{"formula": "CuSi2O5", "sg": "Imm2", "xc": "r²SCAN+D4", "highest magnetic moment on any atom [μ_B]": 0.69, "magnetisation μ0M [T]": 0.00, "energy advantage of parallel spin alignment over the best alternative arrangement [meV per magnetic atom]": -3}
{"formula": "U2NiC2", "sg": "I4/mmm", "xc": "r2SCAN", "highest magnetic moment on any atom [μ_B]": 1.09, "magnetisation μ0M [T]": 0.00, "spin polarization ratio at the Fermi energy (absolute value) [%]": 0.0, "energy advantage of parallel spin alignment over the best alternative arrangement [meV per magnetic atom]": -21}
{"formula": "Cr2La2O5", "sg": "P42/m", "xc": "r²SCAN+U", "highest magnetic moment on any atom [μ_B]": 2.84, "magnetisation μ0M [T]": 0.00, "energy advantage of parallel spin alignment over the best alternative arrangement [meV per magnetic atom]": -201}
{"formula": "CoMnNi2", "sg": "P4/mmm", "xc": "r2SCAN", "highest magnetic moment on any atom [μ_B]": 3.54, "magnetisation μ0M [T]": 1.76, "spin polarization ratio at the Fermi energy (absolute value) [%]": 39, "energy advantage of parallel spin alignment over the best alternative arrangement [meV per magnetic atom]": 99.8}
{"formula": "Cs5MnO4", "sg": "P-1", "xc": "r2SCAN", "highest magnetic moment on any atom [μ_B]": 3.00, "magnetisation μ0M [T]": 0.00, "energy advantage of parallel spin alignment over the best alternative arrangement [meV per magnetic atom]": -25}
{"formula": "LaMn2Pt3", "sg": "P6/mmm", "xc": "r2SCAN", "highest magnetic moment on any atom [μ_B]": 3.91, "magnetisation μ0M [T]": 0.88, "spin polarization ratio at the Fermi energy (absolute value) [%]": 20, "energy advantage of parallel spin alignment over the best alternative arrangement [meV per magnetic atom]": 4}
{"formula": "Cr3MnZnB5", "sg": "Cmcm", "xc": "r2SCAN", "highest magnetic moment on any atom [μ_B]": 2.79, "magnetisation μ0M [T]": 0.20, "spin polarization ratio at the Fermi energy (absolute value) [%]": 15, "energy advantage of parallel spin alignment over the best alternative arrangement [meV per magnetic atom]": -9}
{"formula": "FeGd3O6", "sg": "Cmc21", "xc": "r²SCAN+U", "remark": "the magnetic order is undecided", "highest magnetic moment on any atom [μ_B]": 6.86, "magnetisation μ0M [T]": 0.17, "energy advantage of parallel spin alignment over the best alternative arrangement [meV per magnetic atom]": -13}
{"formula": "Cs2F6PbRb", "sg": "Fm-3m", "xc": "r2SCAN", "highest magnetic moment on any atom [μ_B]": 0.17, "magnetisation μ0M [T]": 0.00, "energy advantage of parallel spin alignment over the best alternative arrangement [meV per magnetic atom]": -1}
{"formula": "Ruddlesden–Popper F2Fe2O5Sr3", "xc": "r²SCAN+U", "highest magnetic moment on any atom [μ_B]": 3.78, "magnetisation μ0M [T]": 0.00, "energy advantage of parallel spin alignment over the best alternative arrangement [meV per magnetic atom]": -316}
{"formula": "Mn2Np", "sg": "Fd-3m", "xc": "r2SCAN", "highest magnetic moment on any atom [μ_B]": 4.05, "magnetisation μ0M [T]": 0.42, "spin polarization ratio at the Fermi energy (absolute value) [%]": 67, "experiment": "ordered moment 0.3 μB (cubic Laves phase (MgCu2 type), for Np, neutron diffraction or Mössbauer), saturation moment per atom 0.13 μB (cubic Laves phase (MgCu2 type), magnetization)"}
{"formula": "Li4Fe6O11", "sg": "C2", "xc": "r2SCAN", "highest magnetic moment on any atom [μ_B]": 3.52, "magnetisation μ0M [T]": 0.00, "energy advantage of parallel spin alignment over the best alternative arrangement [meV per magnetic atom]": -438.1}